Experiment gives InN (Fm-3m) a bulk modulus of 170 GPa (rocksalt).
Task: estimate the rev-vdW-DF2 result for rock-salt InN in Fm-3m.
Answer: bulk modulus 161 GPa

Task: estimate the r2SCAN result for AlNbMo2 in Fm-3m, cubic.
Answer: bulk modulus 202 GPa

Task: estimate the SevenNet-l3i5 (machine-learned potential) result for KLaHf2O6 in Pmm2, orthorhombic.
Answer: bulk modulus 146 GPa

Task: estimate the MACE-MPA-0 (machine-learned potential) result for NbZr2W3N6 in P3m1, trigonal.
Answer: bulk modulus 243 GPa

Task: estimate the PBE result for Heusler MnNi2Sn.
Answer: bulk modulus 142 GPa

Task: estimate the PET-OMat-S (machine-learned potential) result for Li2BiNbO6 in R3, rhombohedral.
Answer: bulk modulus 104 GPa

Q: What does PET-OMat-S (machine-learned potential) give for NiCu2Al in P2/m, monoclinic?
A: The bulk modulus is 149 GPa.

Q: What does PET-OMAD-S (machine-learned potential) give for In4GaAs3N8 in P3m1, trigonal?
A: The bulk modulus is 124 GPa.

Task: estimate the r2SCAN result for Li2PdH4 in I4/mmm.
Answer: bulk modulus 32 GPa

Task: estimate the SevenNet-l3i5 (machine-learned potential) result for sodium tellurate in Fddd, orthorhombic.
Answer: bulk modulus 29 GPa

Q: What does MACE-MPA-0 (machine-learned potential) give for LiMgGa2 in P2/m, monoclinic?
A: The bulk modulus is 39 GPa.

Q: What does PBE give for InAlSe3 in P6_3/mmc, hexagonal?
A: The bulk modulus is 59 GPa.